Simulation summary

- aqueous conversion of [ZrCl(OH)4(H2O)]⁻ (distorted octahedral, singlet) to [ZrCl(OH)4]⁻ (trigonal bipyramidal, singlet), stoichiometry completed with H₂O(l): ωB97M-V/SMD//B3LYP-D4 with no outer waters (remark: not checked against measurements) ΔG°(25 °C) 2.9 kJ mol⁻¹
- reaction Al(acac)(CH3)2* → Al(CH3)2* + acac* on Mo(321), acac: acetylacetonate: RPBE//rev-vdW-DF2 (remark: the barrier may be far too high, as the path may not begin at the reactant's lowest pose) intrinsic activation energy of the surface step, from the adsorbed reactant 0.91 eV, energy of the activated complex relative to the reactant in the gas phase -0.55 eV
- bare Ru(0001) surface, C atom (in C9H9O3Ru; bonded to 3 C and Ru, and to Ru of the surface) of the adsorbed product of the step Ru(dmbd)(CO)3 → C9H9O3Ru* + H* (Ru(dmbd)(CO)3 dissociates at a C-H bond of one of the diene's methyls; dmbd = 2,3-dimethylbutadiene), adsorption density 0.99 nm⁻²: RPBE ΔSCF on r2SCAN+rVV10 geometries (remark: not checked against measurements; the product may have lower forms) core-level C 1s binding-energy shift (relative to C bonded to 3 C and Ru in gaseous Ru(dmbd)(CO)3, after adding the adsorbate-free surface's work function) -1.01 eV
- SiHCl2 on Si-terminated RhSi(011) in the MnP structure, indexed with b < a < c: rev-vdW-DF2 (remark: some starts fell apart, so it may be short-lived) total net Bader charge summed over the adsorbate atoms 0.07 e, ΔΦ (after minus before adsorption) at one adsorbate per 1.58 nm² 0.01 eV, highest harmonic wavenumber of the adsorbate 1575 cm^-1
- the aqueous cleavage of the P-O bond of PO(OH)2-OPO(OH)2 (a cluster model of phosphosilicate glass) by HF, 3 further explicit waters, etchant at 1 mol/L, associative path: LC-ωPBE-D3(BJ)/SMD//B3LYP-D4 (remark: this method missed its lab check) effective activation Gibbs energy at 25 °C (maximum rise above the lowest preceding minimum, reactants included) 84.2 kJ mol⁻¹, lg(k/s⁻¹) per bond from Eyring theory at 25 °C and c(etchant) = 1 mol/L -2.0
- LaRhGe3 (I4mm), r2SCAN structure: r²SCAN ρ₀λ product along a (constant mean free path approximation) 20.6 ×10⁻¹⁶ Ω m², product of bulk resistivity and electron mean free path for current along c, with constant mean free path 17.7 ×10⁻¹⁶ Ω m², resistivity scaling figure of merit ρλ (constant-λ approximation, from orientation-averaged σ) 19.5 ×10⁻¹⁶ Ω m²
- gaseous Mo(O)MeCl⁻, doublet, anion of: chloro(methyl)oxomolybdenum: ωB97M-V//ωB97X-D3(BJ) relative electronic energy of the quartet state (doublet = 0) 0.26 eV
- the gas-phase reaction Hf(NHEt)(NMe2)3 → Hf(NH2)(NMe2)3 + C2H4: transition-state theory on ωB97M(2)//PBE0-D3(BJ) (remark: not checked against measurements) log10 of the high-pressure-limit rate constant in s⁻¹ at 200 °C -17.8, log10 of the high-pressure-limit rate constant in s⁻¹ at 300 °C -12.4, log10 of the high-pressure-limit rate constant in s⁻¹ at 400 °C -8.5
- N_O in amorphous In-Ga-Zn-O (In:Ga:Zn = 1:4:1), 3-fold O site, pre-defect distances 1.82/1.83 Å to Ga and 2.02 Å to Zn: HSE (remark: a learned potential made the glass; not checked against measurements, and a related check on crystals missed; one site in one model; includes a lasting rearrangement of the glass) transition level (+/-) above Ev 2.08 eV
- the gas-phase dissociative electron attachment e⁻ + CHBrI2 → CHI2 + Br⁻: B2GP-PLYP-D3(BJ)//ωB97X-D3(BJ) (remark: not checked against measurements) thermodynamic threshold energy at 0 K -0.75 eV
- hexagonal La2O3 (P-3m1, no. 164), diffusion of the C(O)-Va(O) complex, path: the lowest for long-range travel within one plane, charge 0: GGA-PBEsol (remark: a rival form or path lies close; not checked against measurements) ΔP_min, lowest principal value of the transition-state elastic dipole tensor less the orientational average of the ground-state one (P > 0 for expansion) -8.9 eV, middle principal value of the elastic dipole difference between the transition state and the orientational average of the ground state, positive for expansion -1.5 eV, largest eigenvalue of ΔPij = Pij(saddle) − ⟨Pij(ground state)⟩ averaged over orientations (positive for lattice expansion) 1.9 eV
- TiO2 in the anatase structure, (001) film clamped to the lattice of CaRuO3, space group I41/amd, the ideal anatase cell's axes a ≤ b: GGA-PBEsol (remark: the same calculation in r2SCAN+rVV10 missed its lab check; r2SCAN+rVV10 missed a lab check of how strain shifts anatase's soft mode) soft-mode frequency ωs in the a direction 199 cm^-1, soft-mode frequency (E ∥ b) 199 cm^-1, soft-mode frequency along the c axis 334 cm^-1, relative weight of the soft mode in the phonon part of the permittivity (E ∥ a) 0.90, soft-mode share of the b-axis lattice permittivity 0.90, soft-mode share of the c-axis lattice permittivity 1
- amorphous indium gallium zinc oxide with an atomic ratio of In:Ga:Zn = 4:1:1, O atom (neighbours Zn at 1.98 Å (which has 4 O), In at 2.10 Å (5 O), Zn at 2.12 Å (5 O), In at 2.26 Å (6 O); 3.82 Å from the defect) at interstitial H (charge -1; as H on metal; nearest metals In at 1.8 Å, In at 2.0 Å, In at 2.4 Å, In at 3.2 Å and In at 3.6 Å): r2SCAN ΔSCF (remark: not checked against measurements; a learned potential made the glass; the structure isn't a minimum in HSE06; usually not the lowest form at this charge; includes a lasting rearrangement of the glass; without the cell's charged background, about 0.2 eV higher per unit of positive charge) O 1s BE shift vs. mean O BE of the defect-free film -0.27 eV
- free pair of neutral antimony and cesium atoms, lowest electronic state found, relative to the separated-atom limit: scalar-relativistic Hartree-Fock (remark: not checked against measurements) interatomic potential at 2.4 Å 3.715 eV, interatomic potential at 2.6 Å 2.189 eV, interatomic potential at 2.8 Å 1.006 eV, interatomic potential at 3 Å 0.344 eV
- H2PO4⁻-promoted Si–O bond hydrolysis of the SiO2 cluster model Si(OH)3-OSiH3 in water, extra explicit waters: 3, etchant: 1 M, mechanism: associative: ωB97M-V/C-PCM//B3LYP-D4 (remark: this method missed its lab check) effective activation Gibbs energy at 25 °C (maximum rise above the lowest preceding minimum, reactants included) 52.7 kJ mol⁻¹, lg(k/s⁻¹) per bond from Eyring theory at 25 °C and c(etchant) = 1 mol/L 3.6
- titanium silicide (TiSi2) (Fddd, no. 70), silver atom occupying a titanium lattice site: optB86b-vdW on r2SCAN geometries (remark: not checked against measurements) heat of solution of silver (references: bulk Ag and bulk Ti) 3.41 eV
- bcc Mo(110) / bcc W(110) junction, the lowest in energy of 3 small samples, listed from the bottom up, strained by up to 0.3%, close-packed rows parallel, with about 50% of the atoms exchanged at random between the two interfacial planes: PBEsol with spin–orbit coupling + Landauer transport (remark: the same calculation in r2SCAN missed its lab check on sharp joins of pure metals; the mixing is imposed, and needn't be stable) resistance–area product (RA) 0.326 fΩ m², mean electron reflectivity seen from the lower Mo 39.6 %, electron reflection coefficient R (mean), top W side incidence 6.33 %, G/A (Landauer) 0.7042 ×10¹⁵ S/m²
- α-quartz SiO2 (P3_221, no. 154), arsenic–magnesium complex (As(Si)–Mg(Si)), charge 0, spin 1/2, about C1 symmetry, nucleus: Si with 4 O at 1.61 Å, 1.61 Å from the atom with the most spin: HSE (remark: HSE06, which gave the structure, may spread the hole too far; the isotropic part lacks core polarization) eigenvalue of A(²⁹Si) closest to zero 22.1 MHz, intermediate-magnitude principal value of the ²⁹Si hyperfine tensor 23.4 MHz, largest-magnitude principal component of A(²⁹Si) 24.9 MHz
- wurtzite ZnO, potassium atom occupying a zinc lattice site: r2SCAN with HSE06 band edges + a polaron self-interaction correction (remark: may be too deep; the host's gap may be too narrow; this method missed its lab check) acceptor level (0/-) above Ev 0.58 eV, acceptor level (0/-) below Ec 1.97 eV
- the transition state of the gas-phase protolysis BCl3 + H2O2 → BCl2OOH + HCl, singlet path: ωB97X-D3(BJ) d(B–Cl) of the breaking bond 2.18 Å, Mayer bond order of the scissile boron–chlorine bond 0.67, d(H–O) of the breaking bond 1.29 Å, Mayer bond order of the scissile hydrogen–oxygen bond 0.34, B-O distance (forming bond) 1.50 Å, Mayer bond index for the forming B-O bond 0.99
- amorphous InGaZnO4 (cooled at 3 K/ps), O atom (bonded to 1 In, 1 Ga and 2 Zn at 1.89 to 2.17 Å), defect-free, quenched sample 5: r2SCAN with semicore states (remark: such values missed their lab check; a learned potential made the glass) NQCC C_Q for ¹⁷O -2.61 MHz
- Au-Al compound AuAl2 (Fm-3m, no. 225), fluorite structure, (001)[100] shear, other stress components relaxed: r²SCAN ε⊥ (normal to the slip plane) at shear strain γ = 1.4% 0.0 %, ε⊥ (normal to the slip plane) at shear strain γ = 3.5% -0.2 %, ε⊥ (normal to the slip plane) at shear strain γ = 7% -0.6 %, ε⊥ (normal to the slip plane) at shear strain γ = 10.5% -1.7 %, ε⊥ (normal to the slip plane) at shear strain γ = 14% -2.6 %
- amorphous indium gallium zinc oxide with an atomic ratio of In:Ga:Zn = 5:1:3, metal atom (of those within 4 Å) whose 1s level changes most at an O vacancy (charge +2): r2SCAN ΔSCF (remark: not checked against measurements; a learned potential made the glass; without the cell's charged background, about 0.2 eV higher per unit of positive charge; some sites aren't minima in HSE06; some sites include a lasting rearrangement of the glass) avg. ΔBE(In 3d) (10 In sites, vs. mean In BE of the defect-free film) 0.37 eV, In 3d XPS binding-energy shift from the element's average in the defect-free film (lowest of 10 sites occupied by In) 0.10 eV, highest indium 3d binding-energy shift among the 10 sites occupied by indium, with that element's mean in the defect-free film taken as zero 1.05 eV
- t-HfO2, nitrogen atom occupying an oxygen lattice site, using elemental reference phases for the atomic chemical potentials: r2SCAN with HSE06 band edges (remark: not checked against measurements) E_form (EF at midgap) 4.19 eV, preferred defect charge q with the electron chemical potential at mid-gap -1 e